formula, symmetry, functional, remark, result
ScRhNiCd, F-43m, PET-OMat-S (machine-learned potential), -, lowest optical-branch frequency at the BZ center (negative for an imaginary mode) 139.4 cm⁻¹
Ti2RhZn, Fm-3m, BLYP, -, electronic density of states near the Fermi level (within about 0.2 eV) 1.153 states/eV per atom; mean Fermi velocity ⟨vF⟩ 2.321 10⁵ m/s
GaIn3Mg2O8, "R-3m, no. 166", GGA-PBEsol, -, lowest optical-branch frequency at the BZ center (negative for an imaginary mode) 84.43 cm⁻¹; mean electronic dielectric constant ε∞ 4.010; mean phonon thermal conductivity κph at a temperature of 300 K 16.12 W/m-K; lattice thermal conductivity κ⊥ (normal to c) at room temperature 16.22 W/m-K; lattice thermal conductivity parallel to c (300 K) 15.92 W/m-K; isotropic average of the lattice thermal conductivity tensor at room temperature in the absence of isotopic disorder 16.17 W/m-K
LiNaSeO4, "I-4, no. 82", HSE06+BSE, -, ground-state direct-exciton binding energy 2.945 eV; optical gap (lowest bright exciton) 5.000 eV; refractive index at λ = 589 nm from the Bethe–Salpeter equation 1.593
CuPtS2, "Pmna, no. 53", PET-OMAD-S (machine-learned potential), without LO-TO splitting, top zone-centre optical mode 426 cm⁻¹
Cu3TiS4, "P-43m, no. 215", r²SCAN, -, volume 20 Å³ per atom
ZnPt2ScLa, "I-4m2, no. 119", r²SCAN, -, electrical resistivity at 300 K 50 μΩ cm
NiFe3B2, "Fmm2, no. 42", HISS, -, calculated Eg 0.0 eV